- bilayer CoC2N2S2: r2SCAN+rVV10 (remark: this method failed a lab check: normal stiffness) normal stiffness 47.1 GPa/nm
- Im-3m Li(110)/P6<sub>3</sub>/mmc Ti<sub>2</sub>InN(10-11) stack: r2SCAN+rVV10 work of separation 1.80 J/m², shortest distance across 1.93 Å, contact potential -1.02 eV
- Cmc2<sub>1</sub> SrBi<sub>2</sub>Ta<sub>2</sub>O<sub>9</sub>(100) with an I-42d ZnGeAs<sub>2</sub>(100) overlayer: r2SCAN+rVV10 with HSE06 band edges valence offset (film less substrate) 3.47 eV, conduction offset (film less substrate) 0.755 eV
- P63/m Ti3Se4(10-10) on Im-3m W(110): r2SCAN+rVV10 work of separation 2.11 J/m², shortest distance across 2.54 Å, contact potential -0.252 eV
- Fd-3m Si(110) with a P4mm BaTiO<sub>3</sub>(100) overlayer, coincidence cell 3: r2SCAN+rVV10 with HSE06 band edges valence offset (film less substrate) -2.46 eV, conduction offset (film less substrate) -0.289 eV
- F-43m GaN(110) on Fddd Sc2Se3(001): r2SCAN+rVV10 work of separation 0.914 J/m², shortest distance across 2.12 Å, interface dipole 0.327 eV
- P4<sub>2</sub>/mnm MgF<sub>2</sub>(110) with a F-43m ZrCoBi(110) overlayer: r2SCAN+rVV10 with HSE06 band edges valence offset (film less substrate) 6.82 eV, conduction offset (film less substrate) -1.52 eV
- SrMg5Sn2 [Immm], (103) surface: r2SCAN work function 3.94 eV
- Pnma LaBO<sub>3</sub>(100) with a P-3m1 MgAl<sub>2</sub>C<sub>2</sub>(10-11) overlayer, coincidence cell 2: r2SCAN+rVV10 with HSE06 band edges valence offset (film less substrate) 3.65 eV, conduction offset (film less substrate) -0.552 eV
- Im-3m Nb(110)/Pc Ag<sub>2</sub>ZnSiO<sub>4</sub>(010) stack: r2SCAN+rVV10 shortest distance across 2.13 Å, interface dipole -0.165 eV
- Fd-3m CoCr2O4(111) on 4H SiC(10-10): r2SCAN+rVV10 with HSE06 band edges valence offset (film less substrate) -0.755 eV, conduction offset (film less substrate) -0.0432 eV
- P-3m1 ZrS<sub>2</sub>(0001)/Fm-3m SrO(100) stack: r2SCAN+rVV10 work of separation 0.483 J/m², shortest distance across 3.19 Å, interface dipole 1.65 eV
- P6<sub>3</sub>/mmc MnBi(10-10)/Fm-3m Cs<sub>2</sub>GeF<sub>6</sub>(110) stack: r2SCAN+rVV10 shortest distance across 3.26 Å, interface dipole 0.444 eV
- Zr-Ga-Sn compound Zr<sub>5</sub>GaSn<sub>3</sub> [P6<sub>3</sub>/mcm], (11-20) slab: r2SCAN work function 4.03 eV
- Pm-3m HoHg(110)/R-3c AlF<sub>3</sub>(01-12) stack: r2SCAN+rVV10 with HSE06 band edges (remark: this method failed a lab check: a barrier's change between two metals on one substrate; 4f levels left out) electron barrier 2.34 eV, hole barrier 8.40 eV
- Fm-3m SrTe(100) with a Fm-3m BaSe(100) overlayer, coincidence cell 2: r2SCAN+rVV10 with HSE06 band edges valence offset (film less substrate) -0.503 eV, conduction offset (film less substrate) -0.0336 eV
- F-43m GaAs(110) on Pcca BiGaO3(001): r2SCAN+rVV10 work of separation 1.03 J/m², shortest distance across 1.92 Å, interface dipole 0.231 eV
- GaAs/Al0.25Ga0.75As on GaAs(001): HSE06 + spin-orbit coupling electron barrier from the first layer into the second 0.174 eV, hole barrier from the first layer into the second 0.146 eV, calculated first layer's gap 1.30 eV, calculated second layer's gap 1.62 eV [measured: the interface of Al0.25Ga0.75As with GaAs: valence band offset = 90 meV (GaAs's edge is the higher, superlattice, extrapolated to zero pressure, low temperature, photoluminescence under pressure); the interface of GaAs with Al0.25Ga0.75As: conduction band offset = 0.2 eV (in size, approximate composition)]
- I41/amd Sn(101) on P42/mnm V8N(100): r2SCAN+rVV10 work of separation 3.15 J/m², shortest distance across 2.64 Å, contact potential -0.493 eV
- I4/mcm Hf<sub>2</sub>Ge(211)/Fm-3m Cu(110) stack, coincidence cell 4: r2SCAN+rVV10 work of separation 3.29 J/m², shortest distance across 2.27 Å, contact potential -0.285 eV
- Fm-3m KBr(100)/P6<sub>3</sub>/mmc WSe<sub>2</sub>(0001) stack: r2SCAN+rVV10 work of separation 0.219 J/m², shortest distance across 3.55 Å, interface dipole -0.226 eV
- Fm-3m NbN(100)/Pnma AlO<sub>2</sub>H(100) stack: r2SCAN+rVV10 (remark: this method failed a lab check: work of separation) work of separation 0.562 J/m²
- P4/mmm MnAl(001)/I4<sub>1</sub>/amd Sn(110) stack: r2SCAN+rVV10 work of separation 2.27 J/m², shortest distance across 2.70 Å, contact potential -0.782 eV
- P4/nmm NdOBr(001) on F-43m InP(110): r2SCAN+rVV10 with HSE06 band edges (remark: 4f levels left out) valence offset (film less substrate) -2.38 eV, conduction offset (film less substrate) 1.73 eV